Computed values

1. tantalum trisulphide (C2/m): r2SCAN meta-GGA crystallographic density D<sub>x</sub> 5.61 g/cm^3, energy relative to competing phases -47 meV per atom, cohesive energy 5.15 eV/atom, DOS(E<sub>F</sub>) 0.10 per eV per atom; vs experimental value: TaS3 (monoclinic, P21/m): density 6.2 g/cm³ (X-ray diffraction)
2. ZrSc<sub>5</sub>N<sub>4</sub> (C2/m): r2SCAN+rVV10 bulk elastic modulus 153 GPa
3. Sc4PdTe (Pnma), (001) surface: RPBE ΔE_H (RPBE) -1.07 eV, ΔE_S (RPBE) -3.67 eV, RPBE adsorption energy difference E<sub>ads</sub>(H) − E<sub>ads</sub>(S) 2.60 eV
4. AlGeTe3 (P-31m): r2SCAN meta-GGA bulk elastic modulus 21 GPa
5. PtNa<sub>2</sub>Se<sub>2</sub> (Cmc2<sub>1</sub>): the study of doping limits (r2SCAN, against HSE06's band edges) n-type Fermi-level limit below E<sub>C</sub> 0.247 eV, E<sub>F</sub> − E<sub>V</sub> at the p-type doping limit -0.58 eV
6. InCoFe<sub>6</sub> (P4/mmm): r2SCAN meta-GGA E<sub>form</sub> 0.03 eV/atom
7. Sc<sub>3</sub>PN(130) surface (Cmcm): r2SCAN+rVV10 E<sub>surf</sub> 1.37 J m⁻²
8. delta-Al<sub>3</sub>Pd<sub>2</sub>(01-11) surface (P-3m1): r2SCAN meta-GGA E<sub>surf</sub> 1.37 J m⁻²